Relaxed structures from a DFT study of Ti on Ga's site in GaP (F-43m)

They can include metastable forms and reference structures, such as a clean host or a free molecule. Learned potentials proposed many of the starting structures, and made any amorphous part.

A periodic cell (Ga107P108Ti, charge -1, net moment 2 μB), relaxed in HSE06:
216
Lattice="0 0 16.3558 0 16.3559 0 -16.3559 0 0" pbc="T T T"
Ga -10.913 0 0
Ga -5.443 0 0
Ti 0 0 0
Ga -13.619 2.737 0.023
Ga -8.178 2.725 0
Ga 0 5.443 0
Ga -10.894 5.462 0.001
Ga -5.462 5.462 -0.001
Ga -13.631 8.178 0
Ga -8.178 8.178 0
Ga -2.725 8.178 0
Ga -10.894 10.894 -0.001
Ga -5.462 10.894 0.001
Ga 0 10.913 0
Ga -8.178 13.63 0
Ga -2.737 13.619 0.023
P -14.943 1.413 1.413
P -9.542 1.363 1.362
P -4.083 1.363 1.364
P -12.247 4.109 1.364
P -6.815 4.09 1.364
P -1.363 4.083 1.364
P -14.993 6.814 1.363
P -9.535 6.821 1.366
P -4.09 6.815 1.364
P -12.266 9.541 1.364
P -6.821 9.535 1.366
P -1.363 9.542 1.362
P -4.109 12.247 1.364
P -14.993 12.273 1.363
P -9.541 12.266 1.364
P -1.413 14.943 1.413
P -12.273 14.993 1.363
P -6.814 14.993 1.363
Ga -13.619 0.023 2.737
Ga -8.178 0 2.725
Ga -16.333 2.737 2.737
Ga -10.904 2.728 2.728
Ga -5.447 2.72 2.721
Ga -2.72 5.447 2.721
Ga -13.628 5.453 2.728
Ga -8.177 5.451 2.727
Ga -10.905 8.179 2.727
Ga -5.451 8.177 2.727
Ga 0 8.178 2.725
Ga -13.636 10.909 2.72
Ga -8.179 10.904 2.727
Ga -2.728 10.903 2.728
Ga -10.909 13.636 2.72
Ga -5.453 13.628 2.728
Ga -0.023 13.619 2.737
Ga -2.737 16.333 2.737
P -12.247 1.364 4.109
P -6.816 1.364 4.09
P -1.363 1.363 4.083
P -14.992 4.109 4.109
P -9.539 4.091 4.091
P -4.088 4.088 4.088
P -12.265 6.817 4.091
P -6.814 6.814 4.09
P -1.364 6.816 4.09
P -14.992 9.541 4.09
P -9.542 9.542 4.09
P -4.091 9.539 4.091
P -1.364 12.247 4.109
P -12.268 12.268 4.087
P -6.817 12.265 4.091
P -14.993 14.993 4.083
P -9.541 14.992 4.09
P -4.109 14.992 4.109
Ga 0 0 5.443
Ga -2.721 2.72 5.447
Ga -5.45 5.45 5.45
Ga -10.907 10.906 5.449
Ga -13.636 13.636 5.446
Ga -10.894 0.001 5.462
Ga -5.462 -0.001 5.462
Ga -13.628 2.728 5.452
Ga -8.177 2.727 5.452
Ga -10.904 5.452 5.452
Ga 0.001 5.462 5.462
Ga -13.629 8.179 5.451
Ga -8.178 8.178 5.452
Ga -2.727 8.177 5.452
Ga -5.452 10.904 5.452
Ga -0.001 10.894 5.462
Ga -8.179 13.629 5.451
Ga -2.728 13.628 5.452
P -14.993 1.363 6.814
P -9.535 1.365 6.821
P -4.09 1.364 6.815
P -12.265 4.091 6.817
P -6.814 4.09 6.814
P -1.364 4.09 6.815
P -14.99 6.821 6.821
P -9.54 6.815 6.815
P -4.09 6.814 6.814
P -12.266 9.542 6.814
P -6.815 9.54 6.815
P -1.365 9.535 6.821
P -14.992 12.266 6.815
P -9.542 12.266 6.814
P -4.091 12.265 6.817
P -12.266 14.992 6.815
P -6.821 14.99 6.821
P -1.363 14.993 6.814
Ga -13.631 0 8.178
Ga -8.178 0 8.178
Ga -2.725 0 8.178
Ga -10.904 2.727 8.179
Ga -5.451 2.726 8.177
Ga 0 2.725 8.178
Ga -13.629 5.451 8.179
Ga -8.178 5.452 8.178
Ga -2.726 5.451 8.177
Ga -10.904 8.178 8.178
Ga -5.452 8.178 8.178
Ga 0 8.178 8.178
Ga -13.629 10.904 8.176
Ga -8.178 10.904 8.178
Ga -2.727 10.904 8.179
Ga -10.905 13.629 8.176
Ga -5.451 13.629 8.179
Ga 0 13.631 8.178
P -12.266 1.364 9.54
P -6.821 1.365 9.535
P -1.362 1.362 9.542
P -14.992 4.09 9.54
P -9.541 4.09 9.541
P -4.091 4.091 9.539
P -12.266 6.814 9.541
P -6.815 6.815 9.541
P -1.365 6.821 9.535
P -14.99 9.535 9.535
P -9.54 9.54 9.54
P -4.09 9.541 9.541
P -12.265 12.265 9.538
P -6.814 12.266 9.541
P -1.364 12.266 9.54
P -14.993 14.993 9.542
P -9.535 14.99 9.535
P -4.09 14.992 9.54
Ga -10.894 -0.001 10.894
Ga -5.462 0.001 10.894
Ga 0 0 10.913
Ga -13.635 2.72 10.909
Ga -8.179 2.726 10.904
Ga -2.728 2.727 10.904
Ga -10.906 5.45 10.906
Ga -5.452 5.452 10.904
Ga -0.001 5.462 10.894
Ga -13.629 8.177 10.904
Ga -8.178 8.178 10.904
Ga -2.726 8.179 10.904
Ga -10.904 10.904 10.904
Ga -5.45 10.906 10.906
Ga 0.001 10.894 10.894
Ga -13.628 13.628 10.903
Ga -8.177 13.629 10.904
Ga -2.72 13.635 10.909
P -4.109 1.364 12.247
P -1.364 4.109 12.247
P -14.992 12.247 12.246
P -12.247 14.992 12.246
P -14.992 1.363 12.272
P -9.54 1.364 12.266
P -12.268 4.088 12.268
P -6.817 4.091 12.265
P -14.992 6.815 12.266
P -9.541 6.814 12.266
P -4.091 6.817 12.265
P -12.265 9.539 12.265
P -6.814 9.541 12.266
P -1.364 9.54 12.266
P -9.539 12.265 12.265
P -4.088 12.268 12.268
P -6.815 14.992 12.266
P -1.363 14.992 12.272
Ga -8.178 0 13.63
Ga -2.737 0.023 13.618
Ga -10.909 2.72 13.635
Ga -5.452 2.727 13.628
Ga -0.023 2.737 13.619
Ga -13.635 5.447 13.635
Ga -8.179 5.451 13.629
Ga -2.728 5.452 13.628
Ga -10.904 8.177 13.629
Ga -5.451 8.179 13.629
Ga 0 8.178 13.63
Ga -13.628 10.903 13.628
Ga -8.177 10.904 13.629
Ga -2.721 10.909 13.635
Ga -16.333 13.619 13.619
Ga -10.904 13.628 13.628
Ga -5.447 13.635 13.635
Ga -13.619 16.333 13.619
P -1.414 1.414 14.942
P -14.943 14.943 14.943
P -12.273 1.363 14.992
P -6.814 1.362 14.993
P -14.992 4.083 14.992
P -9.54 4.09 14.992
P -4.109 4.109 14.992
P -12.266 6.816 14.992
P -6.821 6.821 14.99
P -1.362 6.814 14.993
P -14.993 9.542 14.993
P -9.535 9.535 14.99
P -4.09 9.54 14.992
P -12.247 12.247 14.991
P -6.816 12.266 14.992
P -1.363 12.273 14.992
P -9.542 14.993 14.993
P -4.083 14.992 14.992
Ga -2.737 2.737 16.333
Ga -13.619 13.619 16.332

A periodic cell (Ga107P108Ti, charge +1), relaxed in HSE06:
216
Lattice="0 0 16.3558 0 16.3559 0 -16.3559 0 0" pbc="T T T"
Ga -10.899 0 0
Ga -5.456 5.452 0
Ga -8.177 8.18 -0.001
Ga -2.726 8.182 0
Ga -10.902 10.905 -0.001
Ga -13.63 13.625 0
P -14.979 1.349 1.347
P -9.538 1.362 1.362
P -4.1 1.362 1.361
P -12.256 4.09 1.362
P -6.818 4.09 1.362
P -1.371 4.097 1.355
P -14.992 6.826 1.361
P -9.539 6.817 1.363
P -4.091 6.817 1.36
P -12.265 9.543 1.363
P -6.815 9.541 1.363
P -1.364 9.544 1.362
P -14.992 12.264 1.362
P -9.541 12.266 1.363
P -4.091 12.265 1.363
P -12.263 14.989 1.36
P -6.817 14.991 1.362
P -1.364 14.982 1.362
Ti -16.351 2.72 2.732
Ga -10.893 2.726 2.726
Ga -5.464 2.726 2.726
Ga -13.606 5.476 2.7
Ga -8.178 5.454 2.726
Ga -2.748 5.474 2.75
Ga -10.9 8.182 2.722
Ga -5.455 8.181 2.729
Ga 0 8.189 2.726
Ga -13.627 10.904 2.726
Ga -8.178 10.904 2.726
Ga -2.728 10.904 2.726
Ga -10.9 13.626 2.73
Ga -5.456 13.626 2.722
Ga 0 13.619 2.726
Ga -13.606 16.332 2.749
Ga -2.751 16.332 2.7
Ga -8.178 16.353 2.726
P -1.38 1.349 4.103
P -12.257 1.361 4.09
P -6.818 1.362 4.089
P -14.979 4.105 4.103
P -9.539 4.09 4.09
P -4.1 4.091 4.09
P -12.264 6.818 4.092
P -6.817 6.817 4.089
P -1.365 6.826 4.09
P -14.992 9.544 4.089
P -9.541 9.541 4.09
P -4.091 9.543 4.089
P -12.265 12.265 4.089
P -6.815 12.267 4.09
P -1.364 12.264 4.09
P -14.991 14.982 4.09
P -9.539 14.991 4.089
P -4.092 14.99 4.092
Ga -5.457 0 5.452
Ga -13.606 2.703 5.476
Ga -8.178 2.726 5.455
Ga -2.751 2.752 5.476
Ga -10.899 5.452 5.452
Ga -5.461 5.459 5.459
Ga -0.026 5.476 5.476
Ga -13.63 8.183 5.452
Ga -8.179 8.18 5.454
Ga -2.733 8.187 5.458
Ga -10.902 10.903 5.454
Ga -5.454 10.905 5.454
Ga 0 10.904 5.454
Ga -13.623 13.621 5.459
Ga -8.177 13.628 5.454
Ga -2.725 13.625 5.452
Ga -16.332 16.332 5.476
Ga -10.896 16.349 5.459
P -14.992 1.362 6.825
P -9.539 1.363 6.816
P -4.092 1.36 6.818
P -12.263 4.092 6.818
P -6.817 4.089 6.816
P -1.365 4.09 6.826
P -14.99 6.818 6.818
P -9.542 6.815 6.815
P -4.091 6.817 6.816
P -12.267 9.541 6.815
P -6.816 9.542 6.816
P -1.363 9.543 6.816
P -14.992 12.265 6.816
P -9.54 12.267 6.815
P -4.089 12.268 6.815
P -12.265 14.991 6.816
P -6.815 14.993 6.815
P -1.366 14.989 6.818
Ga -2.726 0 8.182
Ga -10.9 2.722 8.182
Ga -5.456 2.73 8.182
Ga 0 2.726 8.189
Ga -13.63 5.452 8.183
Ga -8.179 5.454 8.18
Ga -2.733 5.459 8.187
Ga -10.903 8.179 8.179
Ga -5.454 8.18 8.18
Ga -0.004 8.182 8.182
Ga -13.628 10.903 8.18
Ga -8.178 10.904 8.179
Ga -2.727 10.905 8.18
Ga -16.352 13.626 8.182
Ga -10.901 13.628 8.18
Ga -5.453 13.629 8.179
Ga -13.623 16.349 8.186
Ga -8.177 16.354 8.18
P -12.265 1.362 9.543
P -6.815 1.362 9.541
P -1.364 1.362 9.544
P -14.992 4.089 9.544
P -9.541 4.089 9.541
P -4.091 4.089 9.543
P -12.267 6.815 9.54
P -6.816 6.816 9.542
P -1.363 6.817 9.543
P -14.992 9.541 9.541
P -9.541 9.541 9.541
P -4.089 9.542 9.541
P -12.266 12.266 9.541
P -6.815 12.267 9.541
P -1.363 12.267 9.541
P -14.992 14.991 9.543
P -9.54 14.992 9.541
P -4.089 14.993 9.54
Ga -13.627 2.726 10.904
Ga -8.178 2.726 10.904
Ga -2.729 2.726 10.904
Ga -10.902 5.454 10.903
Ga -5.454 5.454 10.905
Ga 0 5.454 10.904
Ga -13.628 8.18 10.903
Ga -8.178 8.179 10.904
Ga -2.728 8.18 10.905
Ga -10.903 10.904 10.904
Ga -5.453 10.904 10.904
Ga 0 10.904 10.904
Ga -13.628 13.628 10.905
Ga -8.178 13.629 10.904
Ga -2.728 13.628 10.903
Ga -10.902 16.354 10.905
Ga -5.454 16.354 10.903
Ga 0 16.353 10.904
P -14.992 1.362 12.264
P -9.541 1.362 12.267
P -4.091 1.363 12.265
P -12.265 4.089 12.265
P -6.815 4.089 12.267
P -1.364 4.09 12.264
P -14.993 6.817 12.265
P -9.54 6.816 12.266
P -4.089 6.816 12.267
P -12.266 9.542 12.266
P -6.815 9.541 12.267
P -1.363 9.541 12.267
P -14.992 12.267 12.267
P -9.541 12.267 12.267
P -4.09 12.266 12.266
P -12.267 14.993 12.267
P -6.816 14.992 12.266
P -1.363 14.991 12.265
Ga -13.63 0 13.625
Ga -10.9 2.729 13.626
Ga -5.455 2.723 13.627
Ga 0 2.726 13.619
Ga -13.623 5.459 13.621
Ga -8.177 5.454 13.628
Ga -2.726 5.452 13.625
Ga -16.353 8.181 13.626
Ga -10.901 8.18 13.627
Ga -5.453 8.179 13.629
Ga -13.628 10.905 13.628
Ga -8.178 10.904 13.629
Ga -2.728 10.903 13.628
Ga -10.903 13.629 13.629
Ga -5.454 13.627 13.627
Ga -0.003 13.626 13.626
Ga -2.733 16.349 13.621
Ga -8.179 16.354 13.628
P -12.264 1.36 14.99
P -6.817 1.363 14.991
P -1.365 1.362 14.982
P -14.992 4.091 14.982
P -9.539 4.089 14.991
P -4.091 4.092 14.991
P -12.265 6.817 14.991
P -6.815 6.816 14.992
P -1.366 6.817 14.991
P -14.993 9.543 14.991
P -9.54 9.542 14.992
P -4.089 9.541 14.992
P -12.267 12.267 14.993
P -6.816 12.266 14.992
P -1.363 12.265 14.991
P -14.99 14.99 14.99
P -9.542 14.992 14.992
P -4.091 14.991 14.991
Ga -2.748 2.703 16.334
Ga -13.606 2.752 16.332
Ga -16.332 5.474 16.334
Ga -10.895 5.459 16.349
Ga -13.623 8.187 16.349
Ga -2.733 13.621 16.349
Ga -5.461 16.349 16.349
Ga -0.026 16.332 16.331
Ga -8.178 2.726 16.353
Ga -5.454 10.903 16.354
Ga 0 10.904 16.353
Ga -8.179 13.628 16.354

A periodic cell (Ga107P108Ti, charge +1), relaxed in HSE06:
216
Lattice="0 0 16.3558 0 16.3559 0 -16.3559 0 0" pbc="T T T"
Ga -10.893 0 0
Ga -5.463 0 0
Ga -8.178 2.729 0
Ga -2.748 2.748 0.023
Ga -5.455 5.455 0.003
Ga 0 5.463 0
Ga -13.627 8.178 0
Ga -8.178 8.178 0
Ga -2.728 8.178 0
Ga -10.9 10.9 0.004
Ga 0 10.893 0
Ga -13.606 13.606 0.023
Ga -8.178 13.628 0
Ti -16.35 16.35 0.006
P -14.979 1.38 1.377
P -9.539 1.364 1.364
P -4.1 1.365 1.364
P -12.264 4.092 1.366
P -6.817 4.091 1.363
P -1.365 4.1 1.364
P -14.992 6.818 1.363
P -9.541 6.815 1.364
P -4.091 6.817 1.363
P -12.265 9.539 1.363
P -6.815 9.541 1.364
P -1.364 9.539 1.364
P -14.992 12.257 1.364
P -9.539 12.266 1.363
P -4.092 12.264 1.366
P -12.257 14.992 1.364
P -6.818 14.993 1.363
P -1.38 14.979 1.377
Ga -8.178 0 2.728
Ga -2.751 0.026 2.75
Ga -10.899 2.726 2.726
Ga -5.461 2.733 2.732
Ga -0.026 2.751 2.749
Ga -13.63 5.457 2.725
Ga -8.179 5.454 2.728
Ga -2.733 5.461 2.732
Ga -10.902 8.177 2.728
Ga -5.454 8.179 2.728
Ga 0 8.178 2.728
Ga -13.623 10.896 2.733
Ga -8.177 10.902 2.728
Ga -2.726 10.899 2.726
Ga -16.333 13.606 2.75
Ga -10.896 13.623 2.733
Ga -5.457 13.63 2.726
Ga -13.606 16.333 2.75
P -12.264 1.366 4.092
P -6.817 1.363 4.09
P -1.364 1.365 4.1
P -14.99 4.092 4.092
P -9.542 4.089 4.089
P -4.091 4.091 4.09
P -12.267 6.815 4.089
P -6.816 6.816 4.089
P -1.363 6.817 4.09
P -14.993 9.539 4.09
P -9.541 9.541 4.09
P -4.089 9.542 4.089
P -12.265 12.265 4.09
P -6.815 12.267 4.089
P -1.366 12.264 4.092
P -14.992 14.992 4.099
P -9.539 14.993 4.09
P -4.092 14.99 4.092
Ga -5.456 0.004 5.456
Ga 0 0 5.463
Ga -13.63 2.726 5.456
Ga -8.179 2.728 5.454
Ga -2.733 2.733 5.461
Ga -10.903 5.453 5.453
Ga -5.454 5.454 5.454
Ga -0.004 5.456 5.456
Ga -13.628 8.177 5.454
Ga -8.178 8.178 5.453
Ga -2.728 8.179 5.454
Ga -16.352 10.9 5.456
Ga -10.902 10.902 5.454
Ga -5.453 10.903 5.453
Ga -13.623 13.623 5.46
Ga -8.177 13.628 5.454
Ga -2.726 13.63 5.457
Ga -10.9 16.352 5.456
P -14.992 1.364 6.817
P -9.541 1.363 6.815
P -4.091 1.364 6.817
P -12.267 4.089 6.814
P -6.816 4.09 6.815
P -1.363 4.091 6.817
P -14.992 6.815 6.815
P -9.541 6.815 6.815
P -4.09 6.816 6.815
P -12.266 9.541 6.815
P -6.815 9.541 6.815
P -1.363 9.541 6.815
P -14.993 12.266 6.817
P -9.541 12.266 6.815
P -4.089 12.267 6.814
P -12.265 14.993 6.817
P -6.815 14.992 6.815
P -1.364 14.992 6.817
Ga -13.628 0 8.178
Ga -8.178 0 8.178
Ga -2.728 0 8.178
Ga -10.902 2.728 8.177
Ga -5.454 2.728 8.179
Ga 0 2.729 8.178
Ga -13.628 5.454 8.177
Ga -8.178 5.453 8.178
Ga -2.728 5.454 8.179
Ga -10.903 8.178 8.178
Ga -5.453 8.178 8.178
Ga 0 8.178 8.178
Ga -13.628 10.902 8.179
Ga -8.178 10.903 8.178
Ga -2.728 10.902 8.177
Ga -10.902 13.628 8.179
Ga -5.454 13.628 8.177
Ga 0 13.628 8.178
P -12.265 1.363 9.539
P -6.815 1.363 9.541
P -1.364 1.364 9.538
P -14.993 4.091 9.539
P -9.54 4.09 9.54
P -4.089 4.09 9.541
P -12.266 6.816 9.54
P -6.815 6.815 9.541
P -1.363 6.815 9.541
P -14.992 9.541 9.54
P -9.541 9.541 9.541
P -4.09 9.541 9.54
P -12.267 12.267 9.541
P -6.816 12.266 9.54
P -1.363 12.265 9.539
P -14.992 14.993 9.538
P -9.541 14.992 9.541
P -4.091 14.993 9.539
Ga -10.9 0.004 10.9
Ga 0 0 10.893
Ga -13.623 2.733 10.895
Ga -8.177 2.728 10.902
Ga -2.726 2.726 10.899
Ga -16.353 5.455 10.901
Ga -10.902 5.454 10.901
Ga -5.453 5.453 10.903
Ga -13.628 8.179 10.902
Ga -8.178 8.178 10.903
Ga -2.728 8.177 10.902
Ga -10.903 10.903 10.903
Ga -5.454 10.902 10.901
Ga -0.004 10.9 10.9
Ga -13.63 13.63 10.899
Ga -8.179 13.628 10.902
Ga -2.733 13.624 10.895
Ga -5.455 16.353 10.901
P -14.992 1.365 12.256
P -9.539 1.364 12.265
P -4.091 1.366 12.265
P -12.266 4.091 12.265
P -6.815 4.09 12.266
P -1.366 4.091 12.265
P -14.993 6.817 12.265
P -9.54 6.816 12.266
P -4.089 6.815 12.266
P -12.267 9.542 12.267
P -6.816 9.541 12.266
P -1.363 9.539 12.265
P -14.99 12.264 12.263
P -9.542 12.267 12.266
P -4.091 12.266 12.265
P -12.264 14.99 12.264
P -6.817 14.993 12.265
P -1.365 14.992 12.256
Ga -13.606 0.026 13.605
Ga -8.178 0 13.627
Ga -16.332 2.748 13.608
Ga -10.895 2.733 13.623
Ga -5.457 2.726 13.63
Ga -13.623 5.461 13.623
Ga -8.177 5.454 13.628
Ga -2.726 5.457 13.63
Ga -10.902 8.179 13.628
Ga -5.454 8.177 13.628
Ga 0 8.178 13.627
Ga -13.63 10.899 13.63
Ga -8.179 10.902 13.628
Ga -2.733 10.895 13.623
Ga -10.899 13.63 13.63
Ga -5.461 13.624 13.623
Ga -0.026 13.606 13.605
Ga -2.748 16.333 13.608
P -12.256 1.365 14.991
P -6.818 1.364 14.992
P -1.371 1.371 14.985
P -14.992 4.1 14.991
P -9.539 4.091 14.992
P -4.091 4.091 14.99
P -12.265 6.817 14.992
P -6.815 6.815 14.992
P -1.364 6.818 14.992
P -14.992 9.539 14.992
P -9.541 9.541 14.992
P -4.091 9.539 14.992
P -12.263 12.264 14.99
P -6.817 12.266 14.992
P -1.364 12.256 14.991
P -14.979 14.979 14.976
P -9.538 14.992 14.992
P -4.1 14.992 14.991
Ga -13.606 2.75 16.33
Ga -2.751 13.606 16.33
Ga -10.9 5.456 16.352
Ga -5.456 10.9 16.352

A periodic cell (Ga107P108Ti, net moment 1 μB), relaxed in HSE06:
216
Lattice="0 0 16.3558 0 16.3559 0 -16.3559 0 0" pbc="T T T"
Ga -10.905 0 0
Ga -5.451 0 0
Ga -13.623 2.734 -0.002
Ga -8.178 2.726 0
Ga -2.732 2.732 -0.001
Ga -10.901 5.455 0
Ga -5.455 5.455 0
Ga 0 5.451 0
Ga -13.63 8.178 0
Ga -8.178 8.178 0
Ga -2.726 8.178 0
Ga -10.901 10.901 0
Ga -5.455 10.901 0
Ga 0 10.905 0
Ga -13.623 13.624 0
Ga -8.178 13.63 0
Ti -16.352 16.352 0.005
P -14.961 1.395 1.419
P -9.541 1.363 1.363
P -4.088 1.362 1.364
P -12.263 4.094 1.364
P -6.815 4.09 1.363
P -1.362 4.088 1.364
P -14.993 6.815 1.363
P -9.54 6.817 1.364
P -4.09 6.816 1.363
P -12.267 9.541 1.363
P -6.817 9.54 1.364
P -1.363 9.541 1.363
P -14.995 12.269 1.365
P -9.541 12.267 1.363
P -4.094 12.263 1.364
P -12.269 14.995 1.365
P -6.815 14.993 1.363
P -1.395 14.961 1.419
Ga -8.178 0 2.726
Ga -10.903 2.725 2.727
Ga -5.452 2.726 2.725
Ga -13.631 5.453 2.727
Ga -8.177 5.453 2.726
Ga -2.726 5.452 2.725
Ga -10.904 8.179 2.726
Ga -5.453 8.178 2.726
Ga 0 8.178 2.726
Ga -13.63 10.905 2.725
Ga -8.179 10.904 2.726
Ga -2.725 10.903 2.727
Ga -10.905 13.63 2.725
Ga -5.453 13.631 2.727
Ga -13.61 0.002 2.753
Ga -2.746 0 2.752
Ga 0.001 2.746 2.752
Ga -0.002 13.61 2.753
P -12.252 1.365 4.107
P -6.815 1.364 4.089
P -1.366 1.366 4.097
P -14.991 4.104 4.106
P -9.541 4.09 4.088
P -4.089 4.089 4.089
P -12.266 6.816 4.088
P -6.815 6.815 4.089
P -1.364 6.816 4.089
P -14.992 9.541 4.089
P -9.541 9.541 4.089
P -4.09 9.541 4.088
P -12.267 12.267 4.089
P -6.816 12.266 4.088
P -1.365 12.252 4.107
P -14.99 14.99 4.097
P -9.541 14.992 4.089
P -4.104 14.991 4.106
Ga -10.894 -0.002 5.462
Ga -5.461 0.002 5.461
Ga 0 0 5.455
Ga -13.628 2.728 5.458
Ga -8.178 2.728 5.451
Ga -2.729 2.729 5.457
Ga -10.903 5.453 5.451
Ga -5.452 5.453 5.451
Ga -0.002 5.461 5.461
Ga -13.628 8.179 5.451
Ga -8.178 8.178 5.452
Ga -2.728 8.178 5.451
Ga -16.354 10.894 5.462
Ga -10.904 10.904 5.451
Ga -5.453 10.903 5.451
Ga -13.628 13.628 5.457
Ga -8.179 13.629 5.451
Ga -2.728 13.628 5.458
P -14.993 1.364 6.817
P -9.536 1.365 6.818
P -4.092 1.365 6.818
P -12.264 4.092 6.817
P -6.816 4.091 6.814
P -1.365 4.092 6.818
P -14.991 6.82 6.818
P -9.541 6.816 6.815
P -4.091 6.816 6.814
P -12.266 9.54 6.814
P -6.816 9.541 6.815
P -1.365 9.536 6.818
P -14.992 12.264 6.818
P -9.54 12.266 6.814
P -4.092 12.264 6.817
P -12.264 14.992 6.818
P -6.82 14.991 6.818
P -1.364 14.993 6.817
Ga -13.628 0 8.178
Ga -8.178 0 8.178
Ga -2.728 0 8.178
Ga -10.901 2.728 8.177
Ga -5.455 2.728 8.178
Ga 0 2.728 8.178
Ga -13.628 5.455 8.178
Ga -8.178 5.453 8.178
Ga -2.728 5.455 8.178
Ga -10.903 8.178 8.178
Ga -5.453 8.178 8.178
Ga 0 8.178 8.178
Ga -13.628 10.902 8.178
Ga -8.178 10.903 8.178
Ga -2.728 10.901 8.177
Ga -10.902 13.628 8.178
Ga -5.455 13.628 8.178
Ga 0 13.628 8.178
P -12.264 1.365 9.538
P -6.82 1.365 9.538
P -1.364 1.364 9.539
P -14.992 4.092 9.538
P -9.54 4.091 9.542
P -4.092 4.092 9.539
P -12.265 6.816 9.542
P -6.815 6.816 9.541
P -1.365 6.82 9.538
P -14.991 9.536 9.538
P -9.541 9.541 9.541
P -4.091 9.54 9.542
P -12.264 12.264 9.539
P -6.816 12.266 9.542
P -1.365 12.264 9.538
P -14.993 14.993 9.539
P -9.536 14.991 9.538
P -4.092 14.992 9.538
Ga -10.895 0.002 10.894
Ga -5.461 -0.001 10.895
Ga 0 0 10.9
Ga -13.628 2.729 10.898
Ga -8.178 2.728 10.905
Ga -2.728 2.728 10.898
Ga -10.903 5.453 10.905
Ga -5.453 5.453 10.904
Ga 0.001 5.461 10.895
Ga -13.629 8.178 10.905
Ga -8.178 8.178 10.904
Ga -2.728 8.178 10.905
Ga -10.903 10.903 10.904
Ga -5.453 10.904 10.905
Ga -0.002 10.895 10.894
Ga -13.628 13.628 10.898
Ga -8.178 13.629 10.905
Ga -2.729 13.628 10.898
P -4.103 1.365 12.25
P -1.365 4.103 12.25
P -14.991 12.253 12.249
P -12.253 14.991 12.249
P -14.99 1.367 12.258
P -9.541 1.364 12.267
P -12.267 4.09 12.266
P -6.815 4.09 12.267
P -14.992 6.816 12.267
P -9.541 6.816 12.267
P -4.09 6.816 12.267
P -12.266 9.541 12.267
P -6.815 9.541 12.267
P -1.364 9.541 12.267
P -9.541 12.266 12.267
P -4.089 12.267 12.266
P -6.816 14.993 12.267
P -1.367 14.99 12.258
Ga -13.611 0 13.603
Ga -8.178 0 13.629
Ga -2.744 0.002 13.605
Ga -10.904 2.727 13.63
Ga -5.453 2.725 13.628
Ga -0.002 2.745 13.605
Ga -13.63 5.452 13.63
Ga -8.178 5.453 13.63
Ga -2.725 5.453 13.628
Ga -10.903 8.178 13.63
Ga -5.453 8.178 13.63
Ga 0 8.178 13.629
Ga -13.631 10.903 13.628
Ga -8.178 10.904 13.63
Ga -2.727 10.904 13.63
Ga -10.903 13.631 13.629
Ga -5.452 13.63 13.63
Ga 0 13.611 13.603
P -1.39 1.391 14.94
P -14.963 14.963 14.935
P -12.268 1.362 14.991
P -6.815 1.363 14.993
P -14.995 4.088 14.99
P -9.541 4.09 14.993
P -4.093 4.093 14.992
P -12.267 6.816 14.993
P -6.816 6.816 14.992
P -1.363 6.815 14.993
P -14.993 9.541 14.993
P -9.54 9.54 14.992
P -4.09 9.541 14.993
P -12.263 12.263 14.992
P -6.815 12.267 14.993
P -1.362 12.268 14.991
P -9.541 14.993 14.993
P -4.088 14.995 14.99
Ga -2.733 13.623 16.354
